crystal  system  method  remark  ΔBE(Hf 4f7/2) vs. the substrate peak [eV]  initial-state contribution to the Hf 4f7/2 core-level shift relative to the substrate peak [eV]  final-state component of the Hf 4f7/2 CLS (referenced to the substrate line) [eV]
amorphous HfO2 bearing 6.7 OH groups per square nanometer  surface Hf atom (bonded to 6 O and H, and to Si of the adsorbate; 1.6 Å below the adsorbate-free surface's top heavy atom) beside intact adsorbed SiH2, adsorbate coverage of 0.84 per nm²  r²SCAN ΔSCF on r²SCAN+rVV10 geometries  its lab check passed, but had no case like this; one small patch, and a learned potential made the glass; at best metastable, as a reacted form is lower; a bond of the surface opens; less sure for a transition metal in a compound  -0.46  -0.28  -0.18